Calculated properties

Within PBEsol+DMFT, the (001) surface plane of K1 Na1 O6 Ru2 (C2/c) (6.8 Å thick film) (remark: not the ground state) is found to have a largest lasting moment of a d shell in the paramagnet of 0.600 μB and a largest instantaneous moment of a d shell of 1.580 μB.
A thin film exposing the (101) face of Cl2 Co2 O4 Sr3 (~8 Å thick, outermost Co replaced by Fe) was studied in GAM, where its magnetic moment equals 0.6 μB per atom.